Computed values

ferroelectric orthorhombic ZrO$_{2}$, Ta on the Zr site (Ta$_{Zr}$), with the pure elements as reservoirs | HSE06 (remark: a hybrid suits this metal reservoir poorly; not checked against measurements) | formation energy with Fermi level in mid gap 1.43 eV | most stable charge with Fermi level in mid gap 1 e | formation energy with Fermi level at valence band top (charge +1) -1.33 eV | formation energy with Fermi level at valence band top (charge 0) 3.37 eV | formation energy with Fermi level at valence band top (charge -1) 8.37 eV
rutile GeO2 (P42/mnm), interstitial Mg, with the pure elements as reservoirs | HSE06 (remark: a lower state may be missing; not checked against measurements) | formation energy with Fermi level in mid gap -1.44 eV | most stable charge with Fermi level in mid gap 2 e | formation energy with Fermi level at valence band top (charge +2) -5.25 eV
zircon-type ZrSiO$_{4}$, Cu interstitial (Cu$_{i}$), with the pure elements as reservoirs | rev-vdW-DF2 with HSE06 band edges (remark: a lower state may be missing; not checked against measurements) | formation energy with Fermi level in mid gap 2.85 eV | most stable charge with Fermi level in mid gap 1 e
ferroelectric LiNbO$_{3}$, W on the Li site (W$_{Li}$), with the pure elements as reservoirs | r2SCAN with HSE06 band edges (remark: an unsure finite-size correction; not checked against measurements) | formation energy with Fermi level in mid gap -1.85 eV | most stable charge with Fermi level in mid gap 5 e
h-BN, Au interstitial (Au$_{i}$), with the pure elements as reservoirs | rev-vdW-DF2 with HSE06 band edges (remark: a lower state may be missing; not checked against measurements) | formation energy with Fermi level in mid gap 4.62 eV | most stable charge with Fermi level in mid gap 1 e
4H-SiC, Ta on the Si site (Ta$_{Si}$), on the 2a site with 4 C neighbours at a mean 1.88 Å, with the pure elements as reservoirs | rev-vdW-DF2 with HSE06 band edges (remark: not checked against measurements) | formation energy with Fermi level in mid gap 2.58 eV | most stable charge with Fermi level in mid gap 1 e
zincite (ZnO), Cu interstitial (Cu$_{i}$), with the pure elements as reservoirs | r2SCAN with HSE06 band edges (remark: a lower state may be missing; not checked against measurements) | formation energy with Fermi level in mid gap 1.78 eV | most stable charge with Fermi level in mid gap 1 e
2H-WSe$_{2}$ (P6$_{3}$/mmc, #194), O on the Se site (O$_{Se}$), with the pure elements as reservoirs | r2SCAN+rVV10 with HSE06 band edges (remark: not checked against measurements) | formation energy with Fermi level in mid gap -1.60 eV | most stable charge with Fermi level in mid gap 0.00 e
GeSi$_{3}$ (P$\bar{4}$m2, #115), Pd on the Si site (Pd$_{Si}$), an ordered alloy, on the 1c site with 4 Si neighbours at a mean 2.36 Å, with the pure elements as reservoirs | rev-vdW-DF2 with HSE06 band edges (remark: not checked against measurements) | formation energy with Fermi level in mid gap 0.92 eV | most stable charge with Fermi level in mid gap 0.00 e
zinc-blende AlP (F$\bar{4}$3m, #216), H on the P site (H$_{P}$), with the pure elements as reservoirs | rev-vdW-DF2 with HSE06 band edges (remark: not checked against measurements) | formation energy with Fermi level in mid gap 3.57 eV | most stable charge with Fermi level in mid gap 0.00 e
alpha-As$_{2}$Te$_{3}$ (C2/m, #12), In on the As site (In$_{As}$), on the 4i site with 6 Te neighbours at a mean 2.87 Å, with the pure elements as reservoirs | HSE06 (remark: not checked against measurements) | formation energy with Fermi level in mid gap -0.82 eV | most stable charge with Fermi level in mid gap 0.00 e | formation energy with Fermi level at valence band top (charge 0) -0.82 eV
trigonal Te, Si substitutional (Si$_{Te}$), with the pure elements as reservoirs | r2SCAN+rVV10 with HSE06 band edges (remark: an unsure finite-size correction; not checked against measurements) | formation energy with Fermi level in mid gap 1.04 eV | most stable charge with Fermi level in mid gap -2 e
Si$_{2}$ON$_{2}$ (Cmc2$_{1}$, #36), P interstitial (P$_{i}$), with the pure elements as reservoirs | r2SCAN with HSE06 band edges (remark: a lower state may be missing; not checked against measurements) | formation energy with Fermi level in mid gap 4.89 eV | most stable charge with Fermi level in mid gap 0.00 e
o-HfO$_{2}$ (Pca2$_{1}$, #29), Al on the Hf site (Al$_{Hf}$), with the pure elements as reservoirs | rev-vdW-DF2 with HSE06 band edges (remark: not checked against measurements) | formation energy with Fermi level in mid gap 2.99 eV | most stable charge with Fermi level in mid gap -1 e
rock-salt MgO, N interstitial (N$_{i}$), with the pure elements as reservoirs | rev-vdW-DF2 with HSE06 band edges (remark: a lower state may be missing; not checked against measurements) | formation energy with Fermi level in mid gap 6.45 eV | most stable charge with Fermi level in mid gap 0.00 e
As$_{2}$Se$_{3}$ (C2/m, #12), Cl on the Se site (Cl$_{Se}$), on the 4i site with 3 As neighbours at a mean 2.62 Å, with the pure elements as reservoirs | HSE06 (remark: not checked against measurements) | formation energy with Fermi level in mid gap -0.64 eV | most stable charge with Fermi level in mid gap 1 e | formation energy with Fermi level at valence band top (charge +1) -1.15 eV | formation energy with Fermi level at valence band top (charge -1) 0.48 eV
A-La$_{2}$O$_{3}$, Sr on the La site (Sr$_{La}$), with the pure elements as reservoirs | rev-vdW-DF2 with HSE06 band edges (remark: not checked against measurements) | formation energy with Fermi level in mid gap 1.81 eV | most stable charge with Fermi level in mid gap -1 e
ZnInGaO$_{4}$ (R3m, #160), Ge on the Zn site (Ge$_{Zn}$), with the pure elements as reservoirs | HSE06 (remark: not checked against measurements) | formation energy with Fermi level in mid gap -2.07 eV | most stable charge with Fermi level in mid gap 2 e | formation energy with Fermi level at valence band top (charge +2) -5.11 eV
zinc-blende InAs (F$\bar{4}$3m, #216), Pb on the In site (Pb$_{In}$), with the pure elements as reservoirs | rev-vdW-DF2 with HSE06 band edges (remark: not checked against measurements) | formation energy with Fermi level in mid gap 0.72 eV | most stable charge with Fermi level in mid gap 1 e
rutile SnO2 (P42/mnm), Pb on Sn's site, with the pure elements as reservoirs | r2SCAN with HSE06 band edges (remark: not checked against measurements) | formation energy with Fermi level in mid gap 2.91 eV | most stable charge with Fermi level in mid gap 0.00 e
HfZrO$_{4}$ (P2$_{1}$, #4), Ti on the Zr site (Ti$_{Zr}$), an ordered alloy, with the pure elements as reservoirs | r2SCAN with HSE06 band edges (remark: not checked against measurements) | formation energy with Fermi level in mid gap 1.76 eV | most stable charge with Fermi level in mid gap 0.00 e
tetragonal perovskite BaTiO$_{3}$, Co on the Ba site (Co$_{Ba}$), with the pure elements as reservoirs | HSE06 (remark: the perfect host is probably unstable at 0 K; a hybrid suits this metal reservoir poorly; not checked against measurements) | formation energy with Fermi level in mid gap 4.33 eV | most stable charge with Fermi level in mid gap 0.00 e | formation energy with Fermi level at valence band top (charge +3) 2.28 eV | formation energy with Fermi level at valence band top (charge +1) 2.76 eV | formation energy with Fermi level at valence band top (charge 0) 4.33 eV
B-Ta$_{2}$O$_{5}$, Pt interstitial (Pt$_{i}$), with the pure elements as reservoirs | r2SCAN with HSE06 band edges (remark: a lower state may be missing; an unsure finite-size correction; not checked against measurements) | formation energy with Fermi level in mid gap 2.21 eV | most stable charge with Fermi level in mid gap 4 e
WO$_{3}$ (P2$_{1}$/c, #14), Mg interstitial (Mg$_{i}$), with the pure elements as reservoirs | HSE06 (remark: a lower state may be missing; not checked against measurements) | formation energy with Fermi level in mid gap -5.54 eV | most stable charge with Fermi level in mid gap 2 e | formation energy with Fermi level at valence band top (charge +2) -8.65 eV | formation energy with Fermi level at valence band top (charge +1) -5.66 eV
cubic Y2O3 (Ia-3), Li on Y's site, on the 8a site with 6 O neighbours at a mean 2.28 Å, with the pure elements as reservoirs | rev-vdW-DF2 with HSE06 band edges (remark: not checked against measurements) | formation energy with Fermi level in mid gap 5.98 eV | most stable charge with Fermi level in mid gap -2 e
zinc-blende AlAs (F$\bar{4}$3m, #216), P interstitial (P$_{i}$), with the pure elements as reservoirs | r2SCAN with HSE06 band edges + a polaron self-interaction correction (remark: a lower state may be missing; not checked against measurements) | formation energy with Fermi level in mid gap 3.24 eV | most stable charge with Fermi level in mid gap 0.00 e
ceria (CeO2) (Fm-3m), interstitial N, with the pure elements as reservoirs | HSE06 (remark: a lower state may be missing; not checked against measurements) | formation energy with Fermi level in mid gap 3.40 eV | most stable charge with Fermi level in mid gap 2 e | formation energy with Fermi level at valence band top (charge +3) -1.58 eV | formation energy with Fermi level at valence band top (charge +2) -0.23 eV | formation energy with Fermi level at valence band top (charge +1) 1.70 eV | formation energy with Fermi level at valence band top (charge -1) 6.71 eV
Si2CN4 (Aea2), Ge on Si's site, with the pure elements as reservoirs | rev-vdW-DF2 with HSE06 band edges (remark: not checked against measurements) | formation energy with Fermi level in mid gap 2.83 eV | most stable charge with Fermi level in mid gap 0.00 e
GeAsSe (Pnna, #52), Cl on the Se site (Cl$_{Se}$), with the pure elements as reservoirs | rev-vdW-DF2 with HSE06 band edges (remark: not checked against measurements) | formation energy with Fermi level in mid gap -0.17 eV | most stable charge with Fermi level in mid gap 1 e
1T-HfS2 (P-3m1), interstitial As, with the pure elements as reservoirs | r2SCAN+rVV10 with HSE06 band edges (remark: a lower state may be missing; the guest may have taken a host atom's site; not converged with the cell's size; not checked against measurements) | formation energy with Fermi level in mid gap 1.37 eV | most stable charge with Fermi level in mid gap 3 e
zinc-blende AlSb, Ti on the Al site (Ti$_{Al}$), with the pure elements as reservoirs | HSE06 (remark: a hybrid suits this metal reservoir poorly; not checked against measurements) | formation energy with Fermi level in mid gap 0.82 eV | most stable charge with Fermi level in mid gap 0.00 e | formation energy with Fermi level at valence band top (charge +1) 0.75 eV | formation energy with Fermi level at valence band top (charge 0) 0.82 eV | formation energy with Fermi level at valence band top (charge -1) 1.76 eV
hexagonal CdS, Na interstitial (Na$_{i}$), with the pure elements as reservoirs | r2SCAN+rVV10 with HSE06 band edges (remark: a lower state may be missing; not checked against measurements) | formation energy with Fermi level in mid gap -1.43 eV | most stable charge with Fermi level in mid gap 1 e